{"formula": "Ca2Pt2Sn intermetallic", "sg": "Immm", "xc": "DFT-r2SCAN", "elastic stiffness constant C11 [GPa]": 172, "elastic stiffness constant C12 [GPa]": 89.4, "elastic stiffness constant C13 [GPa]": 54.1, "elastic stiffness constant C22 [GPa]": 185, "elastic stiffness constant C23 [GPa]": 35.5, "elastic stiffness constant C33 [GPa]": 111}